MnSeO4 (Pnma) | DFT-HSE06 | optical permittivity ε_opt: 3.05 | n: 1.75 | birefringence Δn: 0.025 | reflectance in the transparent region below the gap: 0.074 | electronic polarizability α_e: 7.89 Å³ per formula unit
orthorhombic RbY(SeO3)2 (Pnma) | DFT-HSE06 | optical permittivity ε_opt: 2.83 | n: 1.68 | birefringence Δn: 0.102 | reflectance in the transparent region below the gap: 0.065 | electronic polarizability α_e: 15.9 Å³ per formula unit
Ca2TeSe (R-3m) | DFT-HSE06 | optical permittivity ε_opt: 5.46 | n: 2.34 | birefringence Δn: 0.010 | reflectance in the transparent region below the gap: 0.160 | electronic polarizability α_e: 16.4 Å³ per formula unit
tetragonal Ag5CuF8 (I-4) | DFT-HSE06 | optical permittivity ε_opt: 4.02 | n: 2.01 | birefringence Δn: 0.324 | reflectance in the transparent region below the gap: 0.112 | electronic polarizability α_e: 21.9 Å³ per formula unit
rhombohedral IrTe6I3 (R-3c) | DFT-HSE06 | optical permittivity ε_opt: 11.4 | n: 3.38 | birefringence Δn: 0.911 | reflectance in the transparent region below the gap: 0.295 | electronic polarizability α_e: 63.8 Å³ per formula unit
orthorhombic RhPS (Pca21) | DFT-HSE06 | optical permittivity ε_opt: 13.5 | n: 3.67 | birefringence Δn: 0.031 | reflectance in the transparent region below the gap: 0.327 | electronic polarizability α_e: 8.76 Å³ per formula unit
tetragonal Na5Nd4Ge4O16F (I-4) | DFT-r2SCAN | optical permittivity ε_opt: 3.19 | ionic contribution to the dielectric constant: 9.71 | n: 1.79 | birefringence Δn: 0.027 | reflectance in the transparent region below the gap: 0.079 | electronic polarizability α_e: 41.5 Å³ per formula unit
MgSn(PO4)2 (C2/m) | DFT-HSE06 | optical permittivity ε_opt: 2.82 | n: 1.68 | birefringence Δn: 0.031 | reflectance in the transparent region below the gap: 0.064 | electronic polarizability α_e: 12.3 Å³ per formula unit